First-principles data

Task: estimate the r2SCAN+rVV10 result for FrO₂Rb in C2/c.
Answer: Rb 4p orbital occupancy per atom 6.0, occupied Rb 4p band centre relative to the VBM -11.33 eV, O 2p orbital occupancy per atom 4.7 and occupied O 2p band centre relative to the VBM -2.59 eV

Task: estimate the r²SCAN result for LaPd₄Si₁₂ in Im3̄.
Answer: La 5d orbital occupancy per atom 2.2, normalized first moment of the occupied La 5d projected density of states about EF -2.95 eV, La 4f orbital occupancy per atom 0.2, normalized first moment of the occupied La 4f projected density of states about EF -1.42 eV, Pd 4d orbital occupancy per atom 9.2 and normalized first moment of the occupied Pd 4d projected density of states about EF -4.23 eV

Q: What does r²SCAN give for N₈TaY₃Zr₃ in R3̄m?
A: The N 2p orbital occupancy per atom is 4.1 and the normalized first moment of the occupied N 2p projected density of states about EF is -4.12 eV.

Task: estimate the r²SCAN result for Ag₂Ge₃Sr₃ in Cmcm.
Answer: Ag 4d orbital occupancy per atom 9.8, normalized first moment of the occupied Ag 4d projected density of states about EF -4.97 eV, Ge 4s orbital occupancy per atom 1.6, normalized first moment of the occupied Ge 4s projected density of states about EF -8.09 eV, Ge 4p orbital occupancy per atom 3.7 and normalized first moment of the occupied Ge 4p projected density of states about EF -1.79 eV

Q: What does r²SCAN give for BLaS₃ in P2₁/m?
A: The La 5d orbital occupancy per atom is 1.6, the La 4f orbital occupancy per atom is 0.2, the occupied La 4f band centre relative to the VBM is -1.47 eV, the B 2p orbital occupancy per atom is 2.3, the S 3p orbital occupancy per atom is 4.5 and the occupied S 3p band centre relative to the VBM is -2.53 eV.

Q: What does r2SCAN+rVV10 give for C3H8N2O6Zn in P212121?
A: The N 2p orbital occupancy per atom is 3.8, the occupied N 2p band centre relative to the VBM is -6.55 eV, the H 1s orbital occupancy per atom is 0.6, the occupied H 1s band centre relative to the VBM is -6.62 eV, the Zn 3d orbital occupancy per atom is 10 and the occupied Zn 3d band centre relative to the VBM is -3.83 eV.

Task: estimate the r2SCAN+rVV10 result for Bi₂Cu₂LaO₄S₂ in I4/mmm.
Answer: S 3p orbital occupancy per atom 4.9 and normalized first moment of the occupied S 3p projected density of states about EF -3.44 eV

Task: estimate the r2SCAN+rVV10 result for Ce₃Cs₃Se₈Th in R3̄m.
Answer: Th 5f orbital occupancy per atom 0.6, occupied Th 5f band centre relative to the VBM -2.10 eV, Se 4p orbital occupancy per atom 4.7 and occupied Se 4p band centre relative to the VBM -2.62 eV

Task: estimate the r²SCAN result for Cu₂InZr₂ in P4/mbm.
Answer: In 5p orbital occupancy per atom 2.6 and normalized first moment of the occupied In 5p projected density of states about EF -2.69 eV

Q: What does r²SCAN give for LaVSi in P4/nmm?
A: The Si 3p orbital occupancy per atom is 3.0 and the normalized first moment of the occupied Si 3p projected density of states about EF is -2.39 eV.

Task: estimate the r²SCAN result for AsNi₅Sb in P4/mmm.
Answer: Ni 3d orbital occupancy per atom 8.9, normalized first moment of the occupied Ni 3d projected density of states about EF -2.11 eV, Sb 5s orbital occupancy per atom 1.6, normalized first moment of the occupied Sb 5s projected density of states about EF -11.24 eV, Sb 5p orbital occupancy per atom 3.7 and normalized first moment of the occupied Sb 5p projected density of states about EF -5.35 eV

Q: What does r²SCAN give for IrGa2 in Pnma?
A: The Ir 5d orbital occupancy per atom is 8.1, the normalized first moment of the occupied Ir 5d projected density of states about EF is -3.14 eV, the Ga 4s orbital occupancy per atom is 1.0, the normalized first moment of the occupied Ga 4s projected density of states about EF is -7.18 eV, the Ga 4p orbital occupancy per atom is 2.1 and the normalized first moment of the occupied Ga 4p projected density of states about EF is -4.58 eV.

Q: What does r2SCAN+rVV10 give for ordered MoTe₁.₅Se₀.₅ in Pm?
A: The Mo 4d orbital occupancy per atom is 5.3, the normalized first moment of the occupied Mo 4d projected density of states about EF is -2.86 eV, the Te 5s orbital occupancy per atom is 1.8, the normalized first moment of the occupied Te 5s projected density of states about EF is -11.53 eV, the Te 5p orbital occupancy per atom is 4.1 and the normalized first moment of the occupied Te 5p projected density of states about EF is -3.21 eV.

Task: estimate the r²SCAN result for Bi₆MgO₂₀P₄ in P1̄.
Answer: O 2p orbital occupancy per atom 5.0 and occupied O 2p band centre relative to the VBM -2.74 eV

Task: estimate the r²SCAN result for Ga₃O₇SrY in Cmm2.
Answer: O 2p orbital occupancy per atom 5.0 and occupied O 2p band centre relative to the VBM -1.69 eV

Q: What does r²SCAN give for Al₂Fe₇La₃ in R3̄m?
A: The Al 3p orbital occupancy per atom is 2.4 and the normalized first moment of the occupied Al 3p projected density of states about EF is -2.92 eV.

Q: What does r²SCAN give for AlAsHf₄ in I422?
A: The As 4p orbital occupancy per atom is 3.6 and the normalized first moment of the occupied As 4p projected density of states about EF is -4.47 eV.

Q: What does r²SCAN give for AlPtRhSc in F4̄3m?
A: The Al 3p orbital occupancy per atom is 2.3 and the normalized first moment of the occupied Al 3p projected density of states about EF is -3.94 eV.

Task: estimate the r²SCAN result for Ce₂GeN₅Nb in Cmc2₁.
Answer: Ce 5d orbital occupancy per atom 1.5, normalized first moment of the occupied Ce 5d projected density of states about EF -4.11 eV, Ce 4f orbital occupancy per atom 1.1, normalized first moment of the occupied Ce 4f projected density of states about EF -1.09 eV, Ge 4s orbital occupancy per atom 0.7 and normalized first moment of the occupied Ge 4s projected density of states about EF -10.38 eV

Task: estimate the r²SCAN result for BNi₈P₂ in C2/m.
Answer: Ni 3d orbital occupancy per atom 8.9, normalized first moment of the occupied Ni 3d projected density of states about EF -2.21 eV, B 2p orbital occupancy per atom 2.9, normalized first moment of the occupied B 2p projected density of states about EF -4.44 eV, P 3p orbital occupancy per atom 3.8 and normalized first moment of the occupied P 3p projected density of states about EF -6.19 eV

Task: estimate the r2SCAN+U result for double perovskite CoMnNd₂O₆.
Answer: Nd 5d orbital occupancy per atom 1.2, occupied Nd 5d band centre relative to the VBM -3.41 eV, Co 3d orbital occupancy per atom 7.1, occupied Co 3d band centre relative to the VBM -2.75 eV, Mn 3d orbital occupancy per atom 4.8 and occupied Mn 3d band centre relative to the VBM -4.23 eV

Task: estimate the r²SCAN result for In₅LaRh in P4/mmm.
Answer: In 5s orbital occupancy per atom 1.1, normalized first moment of the occupied In 5s projected density of states about EF -5.61 eV, In 5p orbital occupancy per atom 1.8 and normalized first moment of the occupied In 5p projected density of states about EF -2.99 eV

Q: What does r²SCAN give for La₂Rh₂Zn in C2/c?
A: The Zn 3d orbital occupancy per atom is 9.9 and the normalized first moment of the occupied Zn 3d projected density of states about EF is -7.18 eV.

Q: What does r2SCAN+U+rVV10 give for CsSrVBr6 in P312?
A: The Cs 5p orbital occupancy per atom is 6.0, the occupied Cs 5p band centre relative to the VBM is -6.89 eV, the V 3d orbital occupancy per atom is 3.4, the occupied V 3d band centre relative to the VBM is -1.57 eV, the Br 4p orbital occupancy per atom is 5.6 and the occupied Br 4p band centre relative to the VBM is -1.56 eV.

Q: What does r²SCAN give for AsCoNSr₂ in P4/mmm?
A: The N 2p orbital occupancy per atom is 4.6 and the normalized first moment of the occupied N 2p projected density of states about EF is -3.74 eV.

Task: estimate the r²SCAN result for Dy2O2(SO4) in C2/c.
Answer: Dy 5d orbital occupancy per atom 1.2, occupied Dy 5d band centre relative to the VBM -2.36 eV, S 3p orbital occupancy per atom 1.2, occupied S 3p band centre relative to the VBM -7.04 eV, O 2p orbital occupancy per atom 4.9 and occupied O 2p band centre relative to the VBM -2.75 eV

Q: What does r2SCAN+rVV10 give for As₂CaCdK₂ in P4̄m2?
A: The As 4p orbital occupancy per atom is 4.8 and the occupied As 4p band centre relative to the VBM is -0.92 eV.

Q: What does r²SCAN give for Al₄CoSi₂Y₂ in I4/mmm?
A: The Si 3p orbital occupancy per atom is 3.0 and the normalized first moment of the occupied Si 3p projected density of states about EF is -2.96 eV.

Q: What does r2SCAN+U give for K₄Np₃O₁₂Rb in I4/mmm?
A: The Rb 4p orbital occupancy per atom is 5.9, the occupied Rb 4p band centre relative to the VBM is -8.53 eV, the K 3p orbital occupancy per atom is 6.0, the occupied K 3p band centre relative to the VBM is -12.20 eV, the Np 6d orbital occupancy per atom is 1.7 and the occupied Np 6d band centre relative to the VBM is -3.22 eV.

Task: estimate the r²SCAN result for RbHB2P2O9 in P21/c.
Answer: Rb 4p orbital occupancy per atom 6.0, occupied Rb 4p band centre relative to the VBM -8.19 eV, H 1s orbital occupancy per atom 0.4, occupied H 1s band centre relative to the VBM -7.71 eV, B 2p orbital occupancy per atom 1.1 and occupied B 2p band centre relative to the VBM -6.25 eV

Q: What does r2SCAN+rVV10 give for Ba₃S₈Ta₂ in P2/m?
A: The Ba 5p orbital occupancy per atom is 6.0, the occupied Ba 5p band centre relative to the VBM is -12.50 eV, the Ta 5d orbital occupancy per atom is 3.6, the S 3p orbital occupancy per atom is 4.9 and the occupied S 3p band centre relative to the VBM is -2.35 eV.

Task: estimate the r2SCAN+U result for Tl2Fe(SO4)2·6H2O in P21/c.
Answer: H 1s orbital occupancy per atom 0.4, occupied H 1s band centre relative to the VBM -8.85 eV, S 3p orbital occupancy per atom 1.2, occupied S 3p band centre relative to the VBM -7.65 eV, O 2p orbital occupancy per atom 5.0 and occupied O 2p band centre relative to the VBM -5.03 eV